compound & case & theory & remark & log10 of the rate constant of desorption of the gaseous product in s⁻¹ (250 °C) & log10 of the reaction probability per collision (250 °C) \\
\hline
amorphous SiO2 after drying, with exposed, strained Si and a free OH coverage of 1.4 per nm² & reaction [C6H5N]H* + Ru(EtCp)2 → [C6H5N]Ru(EtCp)* + EtCpH (Ru(EtCp)2 = bis(ethylcyclopentadienyl)ruthenium) at a full inhibitor layer of aniline (bound by aniline → C6H6N* + H*; 1.4 per nm²), 1.45 nm² supercell, gas pressure 10 Pa & transition-state theory on r2SCAN+rVV10 & not checked against measurements; one patch of a glass that a learned potential made; the slab has a lower form; with estimated vibrations & 12.0 & -26.5 \\